Computed values

When tetragonal Y4In2N (I4/mmm) is calculated with DFT (r2SCAN), the average volume per atom is 25.4 A^3/atom.